DFT results

rev-vdW-DF2//r²SCAN+rVV10 predicts that the etch step *GaF2 + *O + HF(g) + H2O(g) → *GaF2-F + *O-H + H2O(g) (HF splitting its H-F bond over GaF2 and O, with H2O as the proton's relay) on fluorinated β-Ga2O3(010) slab with a terminal F density of 2.9 nm⁻² and a bridging F density of 8.7 nm⁻² (at a site with one Ga that starts bonded to F at 1.75, F at 1.99, O at 1.87, O at 1.87 and O at 2.05 Å, 1.37 nm² cell) (remark: not checked against measurements; the surface is metastable, as it has a lower form) has a total adsorption energy of the two co-adsorbed reactants (negative for exothermic adsorption) of -2.37 eV and an energy of the separated products relative to the separated reactants of -0.38 eV.
HSE06-D3(BJ)//r²SCAN+rVV10 gives the etch step (*O)Si(CH3)3 + HF(g) + H2O(g) → (*O)SiF(CH3)2 + CH4(g) + H2O(g) (HF replacing CH3, with H2O as the proton's relay) on α-cristobalite SiO2(101) with 2.4 -OSi(CH3)3 nm⁻² and 2.4 OH nm⁻² (1.63 nm² cell) (remark: not checked against measurements) a total adsorption energy of both molecules before reaction, negative if bound of -1.35 eV, a net reaction energy including product desorption, relative to the separated reactants of -1.82 eV, a reaction energy before product desorption, relative to the separated reactants of -2.21 eV and a desorption energy of the two gaseous products together of 0.40 eV.
RPBE//r²SCAN+rVV10 predicts that the reaction N-AlCl2* + NH3 + NH3 → N-AlCl(NH2)* + NH3·HCl (co-reactant's ligand exchange; following N-H* + AlCl3 → N-AlCl2* + HCl; the grafted Al is bonded to one N and two NH2 of the surface) on AlN(10-10) with NH2 and H coadsorbed on all surface Al and N sites, respectively (one per site) (0.93 nm² cell) (remark: not checked against measurements) has an E_coads of both molecules prior to reaction, negative for binding of 0.00 eV.
rev-vdW-DF2//r²SCAN+rVV10 gives the etch step (*N)SiF3 + HF(g) + HF(g) → *NH + HF(g) + SiF4(g) (HF breaking the last Si-N back bond, with a second HF as the proton's relay; once the site has reacted with 2 HF; the site also has a dative bond to *NH2) on amorphous Si3N4 with 4.3 NH2 and 4.3 NH per nm² (at the Si that starts bonded to F at 1.61, F at 1.61, F at 1.63, N at 1.73 and N at 2.15 Å, whose 1.73 Å bond breaks, 1.16 nm² cell) (remark: not checked against measurements; one patch of a glass that a learned potential made; one site of one small amorphous model; the surface is metastable, as it has a lower form) a total adsorption energy of the two co-adsorbed reactants (negative for exothermic adsorption) of -1.41 eV.
HSE06-D3(BJ)//r²SCAN+rVV10 gives the etch step (*Ge)(*Si)(*SiH)GeF + HF(g) + H2O(g) → (*Ge)(*Si)GeF2 + *SiH2 + H2O(g) (HF breaking the Ge-Si dimer bond, with H2O as the proton's relay) on (100) surface of Si0.5Ge0.5 in the 2×1 reconstruction with one H at each end of every dimer (at the Ge that starts bonded to F at 1.77, Si at 2.40, Si at 2.46 and Ge at 2.44 Å, whose 2.46 Å bond breaks, 1.22 nm² cell) (remark: not checked against measurements; one random arrangement of the alloy) a total adsorption energy of the two co-adsorbed reactants (negative for exothermic adsorption) of -0.89 eV, an energy of the separated products relative to the separated reactants of -0.60 eV, an energy of the adsorbed products relative to the separated reactants of -0.87 eV and a desorption energy E_des of the volatile product of 0.27 eV.
RPBE//r²SCAN+rVV10 gives the etch step (*Ge)2(*GeH)GeF + HF(g) + NH3(g) → (*Ge)2GeF2 + *GeH2 + NH3(g) (HF breaking the Ge-Ge dimer bond, with NH3 as the proton's relay) on Ge(100)-(2×1), with one H on each dimer atom (1.28 nm² cell) (remark: not checked against measurements) a total adsorption energy of the two co-adsorbed reactants (negative for exothermic adsorption) of -0.37 eV.
r²SCAN+rVV10 gives the etch step (*Si)2(*SiH)Si(OH) + HF(g) + H2O(g) → (*Si)2SiF(OH) + *SiH2 + H2O(g) (HF breaking the Si-Si dimer bond, with H2O as the proton's relay) on OH/H-terminated Si(100)-(2×1), one OH and one H per dimer, with the OH groups all on one side of the row (1.18 nm² cell) (remark: not checked against measurements; the surface is metastable, as it has a lower form) a total adsorption energy of both molecules before reaction, negative if bound of -1.49 eV.